Computed values

Formula, Space group, System, Functional, Remark, Defect formation energy [eV]
W2Ge3, I4/mmm, "Ge_W× defect, 25-atom cell, Ge-rich", PBE, doubtful: it includes the strain energy of another functional's geometry, 2.65
HfSe2, P-3m1, "V_Hf× defect, under -1.5% of biaxial strain in the (0001) plane, 27-atom cell, Hf-rich", PET-OMAD-S (machine-learned potential), doubtful: it includes the strain energy of another functional's geometry, 6.59
AlB2As2P, P3m1, "V_Al× defect (site 2 of 2), 48-atom cell, from the pure elements", PET-MAD-S 1.6 (machine-learned potential), -, 1.26
TiGeSi2O8, Immm, "Ti_Si× defect, 36-atom cell, from the pure elements", r²SCAN, -, -1.03
NbW3Se8, Pmm2, "neutral Nb-on-W antisite (site 1 of 3), 24-atom cell, from the pure elements", PET-MAD-S 1.6 (machine-learned potential), doubtful: it includes the strain energy of another functional's geometry, -0.87
GaAlY6C2, Fm-3m, "Ga_Y× defect, 30-atom cell, from the pure elements", PBEsol, -, 1.65
Ga2Y, P6/mmm, "V_Ga× defect, 24-atom cell, Ga-rich", RPBE, doubtful: it includes the strain energy of another functional's geometry, 1.13
CuPt-ordered In0.5Ga0.5Sb, -, "V_Ga× defect, 28-atom cell, from the pure elements", PBE, -, 2.34
Hf2SSeTe2, Cm, "V_Se× defect, 36-atom cell, from the pure elements", PET-OMAD-S (machine-learned potential), doubtful: it includes the strain energy of another functional's geometry, 2.66
ZrHf2CN2, P3m1, "V_Hf× defect (next to 3 C and 3 N), 24-atom cell, from the pure elements", MACE-MPA-0 (machine-learned potential), -, 4.77
Mo3WSeTe7, P3m1, "W_Mo× defect (site 3 of 3), 36-atom cell, from the pure elements", LDA, doubtful: it includes the strain energy of another functional's geometry, 0.46
ordered Al0.25Ga0.75P, P-43m, "P_Ga× defect, 32-atom cell, from the pure elements", PBEsol, -, 2.67
A15 Mo3Si, -, "V_Mo× defect, 32-atom cell, Mo-rich", PBEsol, -, 2.48
ordered MgS0.5Se0.5, R3m, "V_Mg× defect (next to 3 S and 1 Se), 32-atom cell, from the pure elements", MACE-MPA-0 (machine-learned potential), -, 4.77
MnPd, Pm-3m, "neutral Pd vacancy, 32-atom cell, Mn-rich", LDA, -, 1.94
ordered Mo0.5W0.5Se2, P-6m2, "V_Mo× defect, 24-atom cell, from the pure elements", vdW-DF, doubtful: it includes the strain energy of another functional's geometry, 4.18
cubic Hf3N4, I-43d, "Li_i× defect, 28-atom cell, N-rich", PBE, doubtful: it includes the strain energy of another functional's geometry, 4.25
ordered Zr0.5Ti0.5S2, P2_1/m, "V_Zr× defect, 24-atom cell, from the pure elements", SCAN, doubtful: it includes the strain energy of another functional's geometry, 6.64
alpha-Si3N4, P31c, "neutral N vacancy (site 2 of 4), 28-atom cell, Si-rich", r²SCAN, doubtful: it includes the strain energy of another functional's geometry, 3.98
AlBN2, Cm, "V_B× defect (site 2 of 3), 36-atom cell, from the pure elements", PBE+D3(BJ), doubtful, 7.56
Zr2Hf3C2N3, Cm, "V_C× defect (next to 5 Hf and 1 Zr), 30-atom cell, from the pure elements", PBE, -, 1.96
InSc2YN4, R-3m, "V_In× defect, 32-atom cell, from the pure elements", PET-OMat-S (machine-learned potential), -, 4.52
MoSi3C4, Cm, "neutral C-on-Si antisite (site 5 of 6), 32-atom cell, from the pure elements", r²SCAN, doubtful: it includes the strain energy of another functional's geometry, 4.78
SiGe7, Cm, "neutral Ge-on-Si antisite, 32-atom cell, Si-rich", PBEsol, doubtful: it includes the strain energy of another functional's geometry, -0.14